| Formula | Case | Functional | Remark | Result |
|---|---|---|---|---|
| amorphous SiO<sub>2</sub> with 4.1×10¹⁴ OH/cm² | Hf(NO3)4 adsorbed on a full inhibitor layer of acetic acid (bound by AcOH + OH* → C2H3O2* + H2O; 3.4 per nm²), less one molecule per cell,, 1.45 nm² cell | transition-state theory on r²SCAN+rVV10 | not checked against measurements; one patch of a glass that a learned potential made; the slab has a lower form; with estimated vibrations | activation energy of non-dissociative desorption at 250 °C (Arrhenius) 1.46 eV; log10 of the pre-exponential factor for molecular desorption in s⁻¹ at 250 °C 19.9; log10 of the first-order rate constant for molecular desorption in s⁻¹ at 150 °C 2.4; log10 of the first-order rate constant for molecular desorption in s⁻¹ at 250 °C 5.7; log10 of the first-order rate constant for molecular desorption in s⁻¹ at 350 °C 8.0 |
| amorphous Si3N4 with 4.3 NH2 and 4.3 NH per nm² | WCl5 adsorbed on a full inhibitor layer of acetic acid (bound by AcOH + NH2* → C2H3O2* + NH3; 4.3 per nm²), less one molecule per cell,, 1.16 nm² cell | transition-state theory on optB88-vdW//r²SCAN+rVV10 | not checked against measurements; one patch of a glass that a learned potential made; the slab has a lower form; with estimated vibrations | activation energy of non-dissociative desorption at 400 °C (Arrhenius) 1.33 eV; log10 of the first-order rate constant for molecular desorption in s⁻¹ at 250 °C 5.3; log10 of the first-order rate constant for molecular desorption in s⁻¹ at 400 °C 8.2; log10 of the first-order rate constant for molecular desorption in s⁻¹ at 550 °C 10.0 |